We ran r²SCAN on BaMnCuP₂ (No. 67) and found that its largest local moment is 3.28 μ_B, its saturation magnetisation μ_0M_s is 0.00 T, its magnitude of the spin polarisation of the Fermi-level density of states is 0.0 % and its energy change from FM to the most stable non-FM ordering is -93.6 meV per magnetic atom.
We ran r2SCAN+U on SrMo2O4 (P2/c) and found that its heat of formation is -2.30 eV atom⁻¹.
When V₄NiB₄H (No. 44) is calculated with r²SCAN, the elastic shear modulus is 186 GPa and the Young's modulus E is 454 GPa.
When BaHg₂InTe₄ (No. 16) is calculated with r²SCAN, the magnetic moment is 0.00 μB/atom.